DFT results

GGA-PBEsol predicts that CoRhV$_2$Ge$_2$ in Pmn2$_1$, orthorhombic has a density of states within about 0.4 eV of the Fermi level of 0.936 states/eV per atom.

DFT-LDA gives Ge substituting for As (site 1 of 2) in Ga3NAs2 in P3m1 (1 in 8) a density of states within about 0.4 eV of the Fermi level of 0.136 states/eV per atom.

r2SCAN meta-GGA gives Bi substituting for Sn in SnPtSe4 in P-3m1 (1 in 4) a density of states within about 0.4 eV of the Fermi level of 0.209 states/eV per atom.

PBE+D3 gives a neutral Sn vacancy (next to 3 S and 3 Se) in Sn2S2SeTe in P3m1 (24-atom cell) (remark: doubtful) a density of states within about 0.4 eV of the Fermi level of 0.341 states/eV per atom.

r2SCAN+rVV10 predicts that RuCoNi in P3m1 has a density of states within about 0.4 eV of the Fermi level of 1.171 states/eV per atom, a spin polarisation near the Fermi level of -25.45 % and a largest spin moment on one atom of 1.965 μB.

PBEsol+D3 gives GaBiTe$_3$ in C2/m, monoclinic a density of states within about 0.4 eV of the Fermi level of 0.495 states/eV per atom.

PBE+D3(BJ) predicts that a Sb$_{Pt}$ center in PtTe in R$\bar{3}$m, rhombohedral (1 in every 14 substituted) has a density of states within about 0.4 eV of the Fermi level of 0.478 states/eV per atom.

r2SCAN meta-GGA gives hafnium mononitride in Immm, orthorhombic a density of states within about 0.4 eV of the Fermi level of 0.284 states/eV per atom.

optB88-vdW gives P substituting for C in HfNbC2 in P3m1 (1 in 18) a density of states within about 0.4 eV of the Fermi level of 0.352 states/eV per atom.

GGA-PBE predicts that a Fe$_{Ni}$ center in AlCuRuNi in F$\bar{4}$3m, cubic (1 in every 8 substituted) has a density of states within about 0.4 eV of the Fermi level of 0.949 states/eV per atom, a spin polarisation near the Fermi level of -29.57 %, a net spin moment of the cell of 8.98 μB and a largest spin moment on one atom of 2.772 μB.

r2SCAN meta-GGA predicts that a B$_{C}$ center (next to 2 Mn and 4 Nb) in MnNbC in Pnc2, orthorhombic (1 in every 8 substituted) has a density of states within about 0.4 eV of the Fermi level of 0.512 states/eV per atom, a spin polarisation near the Fermi level of 4.76 %, a net spin moment of the cell of 16.18 μB and a largest spin moment on one atom of 2.490 μB.

DFT-LDA predicts that a B$_{C}$ center (site 1 of 2) in Al$_2$Zr$_5$C$_3$ in R$\bar{3}$m, rhombohedral (1 in every 9 substituted) has a density of states within about 0.4 eV of the Fermi level of 0.396 states/eV per atom.

r2SCAN+rVV10 gives a Si$_{Sb}$ center in gray antimony (Sb) (1 in every 32 substituted) (remark: doubtful) a density of states within about 0.4 eV of the Fermi level of 0.154 states/eV per atom.

r2SCAN meta-GGA gives a neutral V$_{Ni}$ center (next to 2 Co and 10 Ni) in Ni$_3$Co in Cmmm, orthorhombic (calculated in a cell of 32 atoms) a density of states within about 0.4 eV of the Fermi level of 1.029 states/eV per atom, a spin polarisation near the Fermi level of -73.04 %, a net spin moment of the cell of 31.34 μB and a largest spin moment on one atom of 2.009 μB.

GGA-PBE predicts that MoW$_2$ in P$\bar{3}$m1, trigonal has a density of states within about 0.4 eV of the Fermi level of 0.531 states/eV per atom.

DFT-LDA gives a neutral Nb$_{W}$ center in WNbSe$_2$Te$_2$ in P$\bar{6}$m2, hexagonal (calculated in a cell of 24 atoms) (remark: doubtful: the average over energy may be far from the value at the Fermi level itself, and can even change the other way) a density of states within about 0.4 eV of the Fermi level of 0.639 states/eV per atom.